r2SCAN run on amorphous In-Ga-Zn-O (In:Ga:Zn = 5:1:6), In atom (neighbours O at 2.13, 2.15, 2.15, 2.20, 2.22 and 2.42 Å; nearest metal Zn at 3.02 Å; 4.27 Å from the defect) at an O vacancy (charge +1; the missing O was bonded to 1 In, 1 Ga and 2 Zn; nearest metals Zn at 1.8 Å, Zn at 1.8 Å, In at 2.6 Å, Ga at 2.9 Å and Zn at 3.5 Å) (remark: not checked against measurements; a learned potential made the glass; it may ionize in a larger cell; this method's Ga and In couplings were 30 to 70% too small in two measured radicals; the isotropic part lacks core polarization; this form is never the stable one in HSE06) finished: isotropic hyperfine parameter a for In-115 = 76.8 MHz, ¹¹⁵In HFCC (smallest-magnitude principal component) = 76.4 MHz, second-strongest principal hyperfine coupling to the indium-115 nucleus = 76.5 MHz, principal ¹¹⁵In hyperfine coupling constant of greatest magnitude = 77.5 MHz
PBEsol on rescaled r2SCAN geometries run on TiSi in Pnma, free-standing 0.82 nm diameter [001] nanowire, 18 atoms per repeat, as Ti9Si9 finished: maximum atomic magnetic moment = 0.39 μ_B, minimum local magnetic moment (negative if antiparallel to the largest) = -0.06 μ_B, net total of the atom-resolved magnetic moments (18-atom cell) = 0.37 μ_B
rev-vdW-DF2 run on SiCl₃I(ads) on NiSi₂(111) with Si termination finished: ΔZPE_ads = 0.02 eV, net atoms-in-molecules (AIM) charge of the adsorbate = -0.03 e, ΔWF on adsorption, 1.15 nm² per adsorbate = -0.08 eV, highest unscaled harmonic adsorbate frequency ω_max = 577 cm^-1
r2SCAN run on single interstitial K atom in a-AlN, charge state +1, ground-state site in each structural model, averaged over models (remark: a learned potential made the glass) finished: Bader charge of K = 0.73 e, M_tot = 0 μ_B
optB88-vdW//rev-vdW-DF2 run on the reaction cyclo[CCHCH2CHCHCHCHCH]* → cyclo[CCCH2CHCHCHCHCH]* + H* on Cu(111) (remark: the same calculation in rev-vdW-DF2 missed its lab check) finished: transition-state energy relative to the adsorbed reactant = 1.15 eV
rev-vdW-DF2 run on the reaction MoH(Cp)* → MoH* + (Cp)* on Si-terminated Mo3Si(110) (remark: this method puts whole depositions too far uphill) finished: reaction energy at infinite separation of the adsorbed species = 1.95 eV
HSE06 run on ZrO₂:Gd (12.5 cat%) in the monoclinic P21/c phase with compensating V_O on 3.12% of sites, stress-free, Zr₂₈Gd₄O₆₂ SQS supercell, one configuration (remark: not checked against measurements; 4f levels left out) finished: calculated bandgap (counting any defect levels) = 5.17 eV
HSE06 (partly with r2SCAN force constants) + T-matrix run on wurtzite aluminum nitride in P6₃mc, Sb at the Al position, charge state +2 (remark: not checked against measurements; the defect's scattering is probably a little low; a weak resonance can come from the cell's size) finished: phonon-scattering resonance frequency f_res = 4.2 THz